Simulation summary

At the r2SCAN level, La₂Ir₅Ga₄ in Fmmm shows an elastic tensor component C11 of 281 GPa, an elastic tensor component C12 of 82.9 GPa, an elastic tensor component C13 of 131 GPa, an elastic tensor component C22 of 203 GPa, an elastic tensor component C23 of 113 GPa and an elastic tensor component C33 of 244 GPa.